## La3Tl(111) surface (Pm-3m)
DFT-r2SCAN results
remark: on (111), next to La
r2SCAN E_act for NH3_ads dissociation: 0.93 eV
kinetic barrier to dissociative adsorption of NH3 gas with the r2SCAN meta-GGA: 0.19 eV
dissociative chemisorption energy of NH3 with fragments on neighbouring sites at the r²SCAN level: -1.59 eV
TS energy for NH3 bond scission calculated with the r2SCAN meta-GGA: 0.189 eV

## UPt2Zn4 (P42/mnm)
DFT-r2SCAN results
bulk elastic modulus: 122 GPa

## rock-salt lanthanum monophosphide (Fm-3m)
DFT-HSE06 results
computed direct gap E_g^dir: 0.53 eV

## ordered Hg0.25Cd0.75Se (P-43m)
r2SCAN+rVV10 results
formation enthalpy: -0.60 eV/atom

## N8SiTi7 (Fm-3m)
DFT-r2SCAN results
theoretical density: 5.32 g/cc
decomposition energy (negative if stable): 175 meV per atom
cohesive energy E_c: 6.40 eV/atom
electronic density of states at the Fermi level N(E_F): 0.48 per eV per atom

## Bi2Ca3Se6 (R-3m)
r2SCAN+rVV10 results
hydrogenic acceptor ionization energy E_A: 23.6 meV
effective Bohr radius of a hydrogenic acceptor: 13.4 Å
donor level depth E_C − E_D (hydrogenic model): 10.5 meV
effective donor Bohr radius a_D: 29.7 Å
total (electronic + ionic) dielectric constant ε_0 for screening of a point charge: 23.5

## HgMg12O36Zn23(001) surface (Cm)
DFT-r2SCAN results
specific surface energy: 1.11 J/m^2

## Ba9Nb10O30 (P-1), (21-1) surface
DFT-r2SCAN results
specific surface energy: 1.18 J/m^2

## CsCuNdTe3(010) surface (Cmcm)
DFT-r2SCAN results
specific surface energy: 0.20 J/m^2

## Ag2YZn3 (P6/mmm)
DFT-r2SCAN results
theoretical density: 7.74 g/cc
decomposition energy (negative if stable): 14 meV per atom
cohesive energy E_c: 2.66 eV/atom
electronic density of states at the Fermi level N(E_F): 0.44 per eV per atom

## SrBi3Fe3TiO12 (R3)
r2SCAN+U results
bulk elastic modulus: 117 GPa

## Ag8InGa7Se8S8 (P1), (010) surface
DFT-r2SCAN results
specific surface energy: 0.40 J/m^2